DFT results

Zn4SnGeO8 (space group I-4m2), Al substituting for Zn, 1 in 8
functional: hybrid DFT (HSE06)
theoretical widest gap near the Fermi level: 2.287 eV
theoretical gap between filled and empty levels: 0.000 eV

CaMgSbI, Ag substituting for Ca in a sheet, 1 in 8
functional: hybrid DFT (HSE06)
theoretical widest gap near the Fermi level: 1.567 eV
theoretical gap between filled and empty levels: 0.000 eV